Calculated properties

With r2SCAN, we obtain for Hf6N5 (C2/m, monoclinic) a Hf 5d projected DOS at the Fermi level (states/eV per Hf atom) of 0.49 and a N 2p projected DOS at the Fermi level (states/eV per N atom) of 0.11.

With r2SCAN, we obtain for Ru5VHf4 (P4/mmm, tetragonal) a formation energy per atom of -0.71 eV/atom.

Calculations on Co2BaSi2 (I4/mmm, tetragonal) with r2SCAN yield a Co quadrupolar coupling constant CQ (absolute value) of 26.3 MHz, a highest-frequency Co NQR line of 5.64 MHz, an electric field gradient Vzz at Si of 2.23 ×10²¹ V/m² and an EFG asymmetry (Si) of 0.00.

With r2SCAN, we obtain for Zn2CaCs2O4 (C2/m, monoclinic) a Zn–O nearest-neighbor distance of 1.91 Å, a Ca–O nearest-neighbor distance of 2.37 Å and a Cs–O nearest-neighbor distance of 3.13 Å.

With r2SCAN, we obtain for Sn3Pt12Sc (P4/mmm, tetragonal) a mean ε2 over 800–2500 nm (interband only, no Drude term) of 29.

Calculations on V2Ti2Li3O8 (C2/m, monoclinic) with r²SCAN+U shifted to the HSE06 gap yield a RI at 589 nm (55° from the c axis) of 2.68, a refractive index along the b axis at 589 nm of 2.47 and a n(589 nm) at 19° from the a axis of 2.66.

Calculations on Cr2GaNaO8 (C2/m, monoclinic) with HSE06 yield a theoretical smallest valence-to-conduction band separation at the same k-point of 3.68 eV and a theoretical band gap in the presence of spin-orbit coupling of 3.61 eV.

With r²SCAN+rVV10, we obtain for Bi4Sb2S9 (C2/c) an elastic stiffness constant C44 of 14.7 GPa, an elastic stiffness constant C55 of 16.6 GPa, an elastic stiffness constant C66 of 9.2 GPa, an elastic stiffness constant C15 of 8.7 GPa, an elastic stiffness constant C25 of -6.2 GPa and an elastic stiffness constant C35 of 3.7 GPa.

With r²SCAN+rVV10, we obtain for Tl2Rb2Te3 (C2/m, monoclinic) a barycentre of the filled part of the Te 5s band referenced to the Fermi energy of -10.57 eV, a 5p orbital population per Te atom (occupied states) of 4.6 and a barycentre of the filled part of the Te 5p band referenced to the Fermi energy of -1.79 eV.

With HSE06, we obtain for GaMnCa2S5 (Cmc2_1, orthorhombic) a theoretical smallest valence-to-conduction band separation at the same k-point of 0.83 eV.

With r2SCAN, we obtain for InCa3 (P6_3/mmc, hexagonal) a 5s orbital population per In atom (occupied states) of 1.7, a barycentre of the filled part of the In 5s band referenced to the Fermi energy of -4.91 eV, a 5p orbital population per In atom (occupied states) of 3.9 and a barycentre of the filled part of the In 5p band referenced to the Fermi energy of -0.88 eV.

With r²SCAN shifted to the HSE06 gap, we obtain for HfLi2TeO6 (R3, rhombohedral) a direct optical absorption onset E_onset at 1 μm⁻¹ of 5.52 eV, a theoretical onset energy in excess of the band gap Eg of 0.41 eV, a direct optical absorption onset E_onset at 10 μm⁻¹ of 5.79 eV, an optical absorption coefficient for vertical transitions at a wavelength of 589 nm of 0.00 per μm and a maximum theoretical PV efficiency for a 0.5-micrometer-thick absorber (direct absorption only) of 0.0 %.

With r²SCAN+rVV10, we obtain for VAgBr6 (R-3, rhombohedral) a ΔE(VB1–VB2) of 0.00 eV.

Calculations on AuHgAg2I6 (P1, triclinic) with r²SCAN+rVV10 yield a net magnetization of 0.00 μB per atom.

In the lab, GaN (phase not stated) shows a hole mass of 0.6 m_e (4 K). With r2SCAN, we obtain for cubic GaN a conduction-band density-of-states effective mass of 0.18 m0, a Nc at 300 K of 1.9e+18 per cm³, a hole effective mass mp* of 0.92 m0, a mh* (DOS) of 2.9 m0, a NV (300 K) of 1.3e+20 per cm³ and a ΔE(VB1–VB2) of 0.00 eV.

With r2SCAN, we obtain for In3Ag8La (P3m1, trigonal) a ρλ product along the least favorable axis of 27.8 ×10⁻¹⁶ Ω m².

With r2SCAN, we obtain for Sc5CrRu6 (Immm) a ρλ product along the least favorable axis of 13.0 ×10⁻¹⁶ Ω m² and a spin polarisation of the current of -49 %.

Calculations on Sr6N3ClF2 (P-3m1, trigonal) with r²SCAN shifted to the HSE06 gap yield a long-wavelength index of refraction of 2.06, an ε_inf of 4.26, an index of refraction at 589 nm of 2.19, a long-wavelength birefringence of 0.015, a double refraction for 589 nm light of 0.002 and an Abbe number (νd) of 8.2.

With r2SCAN, we obtain for Ga4CuIr3Sr2 (P-4m2, tetragonal) a mean Bader basin volume V_Bader of Sr of 17.4 Å³, a mean Bader basin volume V_Bader of Ir of 26.2 Å³, a mean Bader basin volume V_Bader of Cu of 15.9 Å³ and a mean Bader basin volume V_Bader of Ga of 15.1 Å³.

Calculations on C28H40Cl4N2Nb (P1, triclinic) with r²SCAN+rVV10 yield a conduction-band density-of-states effective mass of 6.6 m0, a Nc at 300 K of 4.2e+20 per cm³, a splitting between the lowest CB and the next like-spin CB of 0.54 eV, an energy distance to the bottom of the conduction band of opposite spin of 0.37 eV, a hole effective mass mp* of 20 m0 and a mh* (DOS) of 6.5 m0.

With r2SCAN, we obtain for Ga16Rh3 (Ccce, orthorhombic) a mass density of 7.46 g/cm3.

With r²SCAN+rVV10, we obtain for K3Sb2 (C2/c) a volume-normalised absorption cross-section of a small spherical particle in water over 400–700 nm of 4.3 μm²/μm³ and a volume-normalised absorption cross-section of a small spherical particle in water over 700–1350 nm of 2.7 μm²/μm³.

Calculations on ZnCo2Ti2 (P4/mbm, tetragonal) with r2SCAN yield a bulk modulus K of 142 GPa.

Calculations on ZnTi6Sb (P-6m2, hexagonal) with r2SCAN yield a 3d orbital population per Ti atom (occupied states) of 3.1, a barycentre of the filled part of the Ti 3d band referenced to the Fermi energy of -1.34 eV, a 3d orbital population per Zn atom (occupied states) of 9.9, a barycentre of the filled part of the Zn 3d band referenced to the Fermi energy of -7.06 eV, a 5s orbital population per Sb atom (occupied states) of 1.5 and a barycentre of the filled part of the Sb 5s band referenced to the Fermi energy of -10.96 eV.